DFT results

Within r2SCAN+rVV10, Cr(CO)6 adsorbed on hydroxylated monoclinic ZrO2(-111), with 4.5 bridging OH per nm² (coverage 0.75 per nm², intact) is found to have a shortest bond from adsorbate O to surface Zr of 2.62 Å and a largest change in Cr-C bond length on adsorption of -0.025 Å.